First-principles data

Formula	Space group	Case	Functional	Film n at 365 nm	Imaginary part of the film's refractive index at 365 nm
hexagonal niobium ditelluride	P6_3mc	gap: HSE06, wavelength: 365, period: 100, width: 30, height: 225	r2SCAN, with independent particles	3.96	2.06
tetragonal Ga4TbTi2	I4/mmm	gap: HSE06, wavelength: 365, period: 100, width: 30, height: 150	PBEsol, with independent particles	2.87	2.36
orthorhombic GaGe2Mg6	Immm	gap: HSE06, wavelength: 365, period: 100, width: 30, height: 150	PBEsol, with independent particles	1.95	4.00
orthorhombic Ge2La3Ni2	Immm	gap: HSE06, wavelength: 365, period: 100, width: 30, height: 150	PBEsol, with independent particles	2.18	2.36
monoclinic N5Sr2W2	C2/m	gap: HSE06, wavelength: 365, period: 100, width: 30, height: 150	r2SCAN, with independent particles	2.76	0.69
tetragonal As3GeInZn	I-42d	gap: own, wavelength: 365, period: 100, width: 30, height: 150	r2SCAN with the gap of VASP's r2SCAN, with independent particles	3.77	1.66
monoclinic B2Fe5	C2/c	gap: HSE06, wavelength: 365, period: 100, width: 30, height: 150	r2SCAN, with independent particles	2.34	2.65
cubic Ru2ScTa	Fm-3m	gap: HSE06, wavelength: 365, period: 100, width: 30, height: 200	r2SCAN, with independent particles	3.74	2.96